formula	system	theory	remark	result
Si(100)-(2×1), with one F on each dimer atom	Al atom (in C4H10Al; bonded to 2 C, and to 2 F of the surface) of reacted AlEt3 (split into C4H10AlF (with F from the slab, on F) and C2H5 (on Si)), coverage 0.85 per nm²	r²SCAN+rVV10	other products may be lower	shortest Al-C bond distance 1.94 Å; longest Al-C bond distance 1.95 Å; d_min(Al_ads–F_surf) 1.73 Å; maximum Al–F bond distance to the substrate 2.03 Å; vertical offset Δz from the highest non-H atom of the pre-adsorption surface 0.6 Å
GaN(0001) with H2O adsorbed on a quarter of the first-layer Ga atoms and OH on all the others	Al atom (in C2H6Al; bonded to 2 C, and to 2 O of the surface) of the adsorbed product of the step O-H* + AlMe3 → O-AlMe2* + CH4, coverage 0.95 per nm²	r²SCAN+rVV10	the slab has an unscreened polarization field; the surface is metastable, as it has a lower form; the product may have lower forms	shortest Al-C bond distance 1.96 Å; longest Al-C bond distance 1.99 Å; d_min(Al_ads–O_surf) 1.86 Å; maximum Al–O bond distance to the substrate 1.88 Å; vertical offset Δz from the highest non-H atom of the pre-adsorption surface 1.2 Å